Formula	Space group	Method	Energy offset between the first and second valence bands [eV]
orthorhombic FrCuO	#63	r²SCAN+rVV10	0.23
monoclinic C15H18ClF2NO	#5	r²SCAN+rVV10	0.01
Ba2SiO4	P21/m	r2SCAN meta-GGA	0.00
triclinic scandium zirconate (Sc4Zr3O12)	#2	r2SCAN meta-GGA	0.00